DFT results

Ta$_2$N [P$\bar{3}$1m, no. 162] | DFT (PBE) | unit cell dimension a: 5.316 Å | c: 4.961 Å; vs experiment: a = 5.285, c = 4.919 Å (β)
TiTaSi$_2$ [Immm, no. 71], antimony-on-silicon substitution ($\mathrm{Sb_{Si}}$), 1 out of 16 | DFT (PBE) | unit cell dimension a: 3.585 Å | length of lattice vector b: 4.609 Å | c: 7.570 Å | mean distance between the dopant and its 12 nearest neighbours: 2.962 Å | relative change in volume per atom: 2.398 %
α-MoTe$_2$, vanadium-on-molybdenum substitution, +1% biaxial strain in the (0001) plane, 1/8 doping | rev-vdW-DF2 | unit cell dimension a: 3.570 Å | c: 13.74 Å | mean distance between the dopant and its 6 nearest neighbours: 2.696 Å | relative change in volume per atom: -1.751 %
In4Ga2P3As3 [P3m1], Si substituting for P (site 2 of 3), 1 in 9 | DFT (PBEsol) | unit cell dimension a: 4.133 Å | c: 20.31 Å | mean distance between the dopant and its 4 nearest neighbours: 2.490 Å | relative change in volume per atom: 0.329 %
AlAs [Cmc2$_1$, no. 36], mercury-on-aluminum substitution ($\mathrm{Hg_{Al}}$), -1% biaxial strain in the (10$\bar{1}$0) plane, 1/16 doping | DFT (PBEsol) | unit cell dimension a: 3.971 Å | length of lattice vector b: 7.043 Å | c: 6.527 Å | mean distance between the dopant and its 4 nearest neighbours: 2.592 Å | relative change in volume per atom: 0.792 %
In2AlAsSb2 [P3m1] | DFT (PBE) | unit cell dimension a: 4.493 Å | c: 11.01 Å
NaS [Cmcm, no. 63], calcium-on-sodium substitution ($\mathrm{Ca_{Na}}$) (site 2 of 2), 6.25% Ca-doped, under +1.5% (11$\bar{2}$0) epitaxial strain | DFT (PBEsol) | unit cell dimension a: 4.398 Å | length of lattice vector b: 7.834 Å | c: 10.19 Å | mean distance between the dopant and its 6 nearest neighbours: 2.761 Å | relative change in volume per atom: -0.436 %
ordered MgS$_{0.5}$Se$_{0.5}$ [P$\bar{4}$m2, no. 115], arsenic-on-selenium substitution ($\mathrm{As_{Se}}$), 1 out of 8 | DFT (PBEsol) | unit cell dimension a: 4.071 Å | c: 5.886 Å | mean distance between the dopant and its 4 nearest neighbours: 2.587 Å | relative change in volume per atom: 0.340 %
ThPd$_4$Al$_8$ [I4/mmm, no. 139], zinc-on-palladium substitution ($\mathrm{Zn_{Pd}}$), x_Zn = 6.25% | r2SCAN meta-GGA | unit cell dimension a: 8.896 Å | c: 5.391 Å | mean distance between the dopant and its 10 nearest neighbours: 2.698 Å | relative change in volume per atom: 0.055 %
LaPt$_2$GeSi [P4/nmm, no. 129] | DFT (PBE) | unit cell dimension a: 4.369 Å | c: 10.06 Å | mass per unit volume: 10.89 g/cm³ | average nearest-neighbor distance: 2.662 Å | minimum interatomic distance: 2.459 Å
AgInAsCl [P3m1, no. 156], zinc-on-indium substitution ($\mathrm{Zn_{In}}$), x_Zn = 25% | r2SCAN meta-GGA | unit cell dimension a: 4.163 Å | c: 7.159 Å | mean distance between the dopant and its 4 nearest neighbours: 2.415 Å | relative change in volume per atom: -4.362 %
MgPbCSe [R3m] | DFT (PBEsol) | unit cell dimension a: 3.915 Å | c: 20.49 Å
FeCSe$_3$ [R$\bar{3}$c, no. 167] | DFT (PBEsol) | unit cell dimension a: 5.758 Å | c: 16.75 Å
Lu$_3$Pt$_2$NiBi$_3$ [Imm2, no. 44] | DFT (PBEsol) | unit cell dimension a: 4.589 Å | length of lattice vector b: 13.74 Å | c: 6.498 Å | mass per unit volume: 12.97 g/cm³ | average nearest-neighbor distance: 2.768 Å | minimum interatomic distance: 2.715 Å
ordered AlAs$_{0.8}$Sb$_{0.2}$ [I$\bar{4}$, no. 82], silicon-on-antimony substitution ($\mathrm{Si_{Sb}}$), 1 out of 4 | DFT (PBE) | unit cell dimension a: 9.185 Å | c: 5.807 Å | mean distance between the dopant and its 4 nearest neighbours: 2.453 Å | relative change in volume per atom: -1.100 %
Fe2P-type Pt$_2$Ge | DFT (PBE) | unit cell dimension a: 6.809 Å | c: 3.547 Å | mass per unit volume: 16.19 g/cm³ | average nearest-neighbor distance: 2.515 Å | minimum interatomic distance: 2.462 Å; vs experiment: a = 6.68, c = 3.53 Å (Fe2P type)
Y$_2$ScGaN$_4$ [R3m, no. 160], lead-on-gallium substitution ($\mathrm{Pb_{Ga}}$), 1 out of 4 | DFT (PBEsol) | unit cell dimension a: 3.300 Å | c: 31.91 Å | mean distance between the dopant and its 6 nearest neighbours: 2.316 Å | relative change in volume per atom: 2.287 %
WReO$_6$ [P4/mmm, no. 123] | DFT (PBE) | unit cell dimension a: 3.814 Å | c: 7.631 Å
PtNiTe2 [R3m] | DFT (PBEsol) | unit cell dimension a: 3.892 Å | c: 19.09 Å | mass per unit volume: 10.13 g/cm³ | average nearest-neighbor distance: 2.545 Å | minimum interatomic distance: 2.494 Å
Ba$_2$TiSnO$_6$ [Amm2, no. 38] | r2SCAN meta-GGA | unit cell dimension a: 8.082 Å | length of lattice vector b: 5.797 Å | c: 5.819 Å
SnGe$_3$Si$_8$ [P3m1, no. 156], phosphorus-on-silicon substitution ($\mathrm{P_{Si}}$) (site 5 of 8), 1 out of 24 | DFT (PBEsol) | unit cell dimension a: 3.935 Å | c: 19.46 Å | mean distance between the dopant and its 4 nearest neighbours: 2.397 Å | relative change in volume per atom: -0.073 %
Bi$_3$SbTe$_6$, lead-on-bismuth substitution ($\mathrm{Pb_{Bi}}$) (site 1 of 3) in a sheet, 1 out of 6 | DFT (PBE) | unit cell dimension a: 4.396 Å | length of lattice vector b: 7.618 Å | distance between the outermost atomic planes: 7.578 Å | mean distance between the dopant and its 6 nearest neighbours: 3.224 Å | ΔA$_{atom}$/A$_{atom}$: -0.086 %
HfZrAl6 [I4mm], Sc substituting for Hf, 11.1% Sc | DFT (PBEsol) | unit cell dimension a: 3.981 Å | c: 17.11 Å | mean distance between the dopant and its 12 nearest neighbours: 2.881 Å | relative change in volume per atom: 0.123 %
Zr$_3$Ge$_3$N$_8$ [R3, no. 146] | DFT (PBE) | unit cell dimension a: 10.08 Å | c: 6.578 Å